Calculated properties

We ran PBEsol on Ti2PtN in R-3m (on the lattice of Ti2RhN) and found that its resistivity ρ at 300 K is 22.4 micro-ohm cm.
We ran LAK on TiTa2AlC2 in P6_3/mmc, hexagonal (in the TiMo2AlC2 lattice) and found that its electronic density of states near the Fermi level (within about 0.4 eV) is 0.246 states/eV per atom.